[ωB97M-V//ωB97X-D3(BJ)] gas-phase dissociative ionization e⁻ + EtNH2 → NHEt⁺ (rearranged) + H + 2 e⁻, parent molecule: ethylamine: thermochemical threshold energy at 0 K = 9.47 eV
[B2GP-PLYP-D3(BJ)//ωB97X-D3(BJ)] the gas-phase ion-pair formation e⁻ + GeH2(OH)2 → GeH(OH)2⁺ + H⁻ + e⁻ (remark: not checked against measurements): thermochemical threshold energy at 0 K = 10.35 eV
[PBE0-D3(BJ)//ωB97X-D3(BJ)] gas-phase dissociative ionization e⁻ + Ru(acac)(CO) → Ru(acac) + CO⁺ + 2 e⁻, acac: acetylacetonato (remark: not checked against measurements; a ground state's spin is unsure): thermochemical threshold energy at 0 K = 16.64 eV
[r²SCAN-D4//ωB97X-D3(BJ)] gas-phase electron-impact dissociative ionization ZrS2 + e⁻ → S⁺ + ZrS + 2e⁻ (remark: not checked against measurements; a ground state's spin is unsure): thermochemical threshold energy at 0 K = 15.58 eV
[PBE0-D3(BJ)//ωB97X-D3(BJ)] the gas-phase dissociative electron attachment e⁻ + MgH(NHMe) → Mg(NHMe) + H⁻ (remark: not checked against measurements): thermochemical threshold energy at 0 K = 2.20 eV
[B2GP-PLYP-D3(BJ)//ωB97X-D3(BJ)] gas-phase dissociative ionization e⁻ + C3F8 → n-C3F7⁺ + F + 2 e⁻, parent molecule: octafluoropropane (remark: this method's mean absolute error is over its lab check's limit): thermochemical threshold energy at 0 K = 14.37 eV
[PBE0-D3(BJ)//ωB97X-D3(BJ)] gas-phase dissociative ionization e⁻ + GeMe3(NMe2) → GeMe3 + NMe2⁺ + 2 e⁻ (remark: not checked against measurements; a ground state's spin is unsure; the ion is taken intact, though it has a lower isomer): thermochemical threshold energy at 0 K = 11.76 eV
[ωB97M-V//ωB97X-D3(BJ)] gas-phase dissociative ionization e⁻ + Hf(MeCp)(NMe2)3 → Hf(MeCp)(NMe2)2⁺ + NMe2 + 2 e⁻ (remark: not checked against measurements): thermochemical threshold energy at 0 K = 9.08 eV
[PBE0-D3(BJ)//ωB97X-D3(BJ)] gas-phase dissociative ionization e⁻ + GaH(OiPr) → Ga(OiPr) + H⁺ + 2 e⁻ (remark: not checked against measurements): thermochemical threshold energy at 0 K = 14.68 eV
[r²SCAN-D4//ωB97X-D3(BJ)] gas-phase dissociative electron attachment e⁻ + Cu(dmap) → Cu + dmap⁻, dmap: 1-dimethylamino-2-propoxo (remark: not checked against measurements): thermochemical threshold energy at 0 K = 1.33 eV
[PBE0-D3(BJ)//ωB97X-D3(BJ)] gas-phase dissociative ionization e⁻ + AlCl3(NHMe2) → AlCl3⁺ + HNMe2 + 2 e⁻ (remark: not checked against measurements): thermochemical threshold energy at 0 K = 13.06 eV
[CCSD(T)//ωB97X-D3(BJ)] the gas-phase dissociative electron attachment e⁻ + WO2I → WO2⁻ + I (remark: not checked against measurements; some of this molecule's thresholds have a large triples correction; includes a large, rough spin-orbit shift; spin-contaminated): thermochemical threshold energy at 0 K = 1.29 eV
[PBE0-D3(BJ)//ωB97X-D3(BJ)] gas-phase electron-impact dissociative ionization GaH(AsH3) + e⁻ → H⁺ + Ga(AsH3) + 2e⁻ (remark: not checked against measurements): thermochemical threshold energy at 0 K = 16.32 eV
[ωB97M-V//ωB97X-D3(BJ)] F⁻ production by DEA to gas-phase C6F14 with CF3CF2CFCF2CF2CF3 as the neutral fragment, parent molecule: perfluorohexane (remark: not checked against measurements): thermochemical threshold energy at 0 K = 1.49 eV
[ωB97M-V//ωB97X-D3(BJ)] gas-phase dissociative ionization e⁻ + EtNH2 → NH2CH2CH2 + H⁺ + 2 e⁻, parent molecule: ethylamine: thermochemical threshold energy at 0 K = 17.75 eV
[r²SCAN-D4//ωB97X-D3(BJ)] the gas-phase ion-pair formation e⁻ + VBr3 → VBr2⁺ + Br⁻ + e⁻ (remark: not checked against measurements): thermochemical threshold energy at 0 K = 8.40 eV
[r²SCAN-D4//ωB97X-D3(BJ)] the gas-phase dissociative ionization e⁻ + AlMe(OH)2 → AlMe(OH)⁺ + OH + 2 e⁻ (remark: not checked against measurements): thermochemical threshold energy at 0 K = 12.07 eV
[B2GP-PLYP-D3(BJ)//ωB97X-D3(BJ)] gas-phase dissociative ionization e⁻ + InH(NEt2) → InH + NEt2⁺ (rearranged) + 2 e⁻ (remark: not checked against measurements): thermochemical threshold energy at 0 K = 6.19 eV
[CCSD(T)//ωB97X-D3(BJ)] the gas-phase ion-pair formation e⁻ + SrI2 → SrI⁺ + I⁻ + e⁻ (remark: not checked against measurements): thermochemical threshold energy at 0 K = 6.31 eV
[ωB97M-V//ωB97X-D3(BJ)] gas-phase dissociative ionization e⁻ + Ti(OMe)3 → Ti(OMe)2⁺ + OCH3 + 2 e⁻ (remark: not checked against measurements): thermochemical threshold energy at 0 K = 10.89 eV
[CCSD(T)//ωB97X-D3(BJ)] gas-phase dissociative electron attachment e⁻ + Si2Me6 → SiMe2(SiMe3) + CH3⁻ (remark: not checked against measurements): thermochemical threshold energy at 0 K = 3.69 eV
[ωB97M-V//ωB97X-D3(BJ)] gas-phase electron-impact dissociative ionization CFCl2Br + e⁻ → Br⁺ + CFCl2 + 2e⁻: thermochemical threshold energy at 0 K = 14.19 eV
[r²SCAN-D4//ωB97X-D3(BJ)] gas-phase electron-impact dissociative ionization IrO2F + e⁻ → O⁺ + IrOF + 2e⁻ (remark: not checked against measurements): thermochemical threshold energy at 0 K = 18.46 eV
[PBE0-D3(BJ)//ωB97X-D3(BJ)] gas-phase Al(NCO)2⁺ production via e⁻ + Al(NCO)3 → Al(NCO)2⁺ + NCO + 2e⁻ (remark: not checked against measurements): thermochemical threshold energy at 0 K = 12.87 eV
[r²SCAN-D4//ωB97X-D3(BJ)] Br⁻ production by DEA to gas-phase BBr3 with BBr2 as the neutral fragment (remark: not checked against measurements): thermochemical threshold energy at 0 K = 0.80 eV
[r²SCAN-D4//ωB97X-D3(BJ)] the gas-phase dissociative ionization e⁻ + HfCl3(OSiMe3) → HfCl3 + OSiMe3⁺ (rearranged) + 2 e⁻ (remark: not checked against measurements): thermochemical threshold energy at 0 K = 12.16 eV
[PBE0-D3(BJ)//ωB97X-D3(BJ)] the gas-phase ion-pair formation e⁻ + Sc(SiMe3)Cl2 → ScCl2⁻ + SiMe3⁺ + e⁻ (remark: not checked against measurements): thermochemical threshold energy at 0 K = 7.04 eV
[CCSD(T)//ωB97X-D3(BJ)] the gas-phase dissociative electron attachment e⁻ + SiH3(NEtMe) → SiH3⁻ + NEtMe (remark: not checked against measurements): thermochemical threshold energy at 0 K = 2.43 eV
[PBE0-D3(BJ)//ωB97X-D3(BJ)] gas-phase dissociative electron attachment e⁻ + IrCp(OH2) → Ir(OH2)⁻ (as loosely held pieces) + Cp (remark: not checked against measurements; a ground state's spin is unsure): thermochemical threshold energy at 0 K = 1.82 eV
[r²SCAN-D4//ωB97X-D3(BJ)] Br⁻ production by DEA to gas-phase CHClBr with CHCl as the neutral fragment (remark: not checked against measurements; a ground state's spin is unsure): thermochemical threshold energy at 0 K = -0.18 eV
[PBE0-D3(BJ)//ωB97X-D3(BJ)] the gas-phase dissociative electron attachment e⁻ + Zr(OMe)4(OH2) → Zr(OMe)3(OH2)⁻ + OCH3 (remark: not checked against measurements): thermochemical threshold energy at 0 K = 4.43 eV
[CCSD(T)//ωB97X-D3(BJ)] gas-phase dissociative electron attachment e⁻ + AsH2Me → AsHMe + H⁻ (remark: not checked against measurements): thermochemical threshold energy at 0 K = 2.36 eV